First-principles data

Compound	Symmetry	Theory	Remark	Mixing enthalpy with respect to Pm-3m PtCu3 and Pm-3m NiCu3 [meV per atom]
Cu12PtNi3	No. 229	LDA	doubtful: it includes the strain energy of another functional's geometry	10.00